Simulation summary

## rhombohedral intermetallic PdAuIn [R-3m]
r2SCAN+SOC results
density of states within about 0.2 eV of the Fermi level: 0.395 states/eV per atom

## trigonal intermetallic Ta4W2Mo3 [P-3m1]
GAM results
density of states within about 0.2 eV of the Fermi level: 0.759 states/eV per atom

## monoclinic yttrium hafnium nitride Y5HfN6 [C2/m], (010) face, 15.2 Å slab
hybrid DFT (HSE06) results
density of states within about 0.2 eV of the Fermi level: 0.205 states/eV per atom

## tetragonal intermetallic MgIn2Ga2 [P4/mbm], (100) face, 7.2 Å slab
BEEF-vdW results
remark: doubtful
density of states within about 0.2 eV of the Fermi level: 0.380 states/eV per atom

## MgCo3Al2 [P4/mmm]
PBEsol+SOC results
density of states within about 0.2 eV of the Fermi level: 0.469 states/eV per atom

## tetragonal intermetallic Mg2La3Ag [P4/mmm]
hybrid DFT (HSE06) results
density of states within about 0.2 eV of the Fermi level: 0.805 states/eV per atom

## hexagonal molybdenum arsenide MoAs [P-6m2], (11-20) face, 10.0 Å slab
DFT (LDA) results
density of states within about 0.2 eV of the Fermi level: 0.931 states/eV per atom

## Ca2RhN2 [I4/mmm]
v2-sregTM results
density of states within about 0.2 eV of the Fermi level: 0.683 states/eV per atom

## hexagonal hafnium chromium boride Hf2CrB6 [P6/mmm], (10-10) face, 18.4 Å slab
DFT (PBEsol) results
density of states within about 0.2 eV of the Fermi level: 0.284 states/eV per atom
spin polarisation near the Fermi level: 29.77 %
largest spin moment on one atom: 1.596 μB

## NbNi3 [P63/mmc], (10-10) surface, 8.8 Å film
hybrid DFT (HSE06) results
density of states within about 0.2 eV of the Fermi level: 0.309 states/eV per atom

## BaZn2Sb2, (100) film, about 13 Å thick (on the ordered crystal's own axes), with Cu for the outermost Zn
SOGGA results
remark: doubtful
density of states within about 0.2 eV of the Fermi level: 0.275 states/eV per atom

## tetragonal Ge2Ni7Si [I4/mmm], (100) face, 5.4 Å slab
DFT (r2SCAN) results
density of states within about 0.2 eV of the Fermi level: 0.604 states/eV per atom

## hafnium zirconium tantalum silicide HfZrTa2Si2, (100) thin film, approx. thickness 8 Å, Ti instead of the outermost Ta
vdW-DF-cx results
density of states within about 0.2 eV of the Fermi level: 1.023 states/eV per atom

## tetragonal intermetallic FeRh5Ga4 [P4/mmm]
r2SCAN+rVV10 results
density of states within about 0.2 eV of the Fermi level: 0.368 states/eV per atom
spin polarisation near the Fermi level: -24.46 %
largest spin moment on one atom: 3.412 μB

## Hf3Si [Pm-3m], (111) surface, 9.7 Å film
DFT (PBEsol) results
density of states within about 0.2 eV of the Fermi level: 0.972 states/eV per atom

## hexagonal calcium palladium indium germanide Ca3PdIn3Ge2 [P-62m], (10-10) face, 12.6 Å slab
GAM results
density of states within about 0.2 eV of the Fermi level: 0.517 states/eV per atom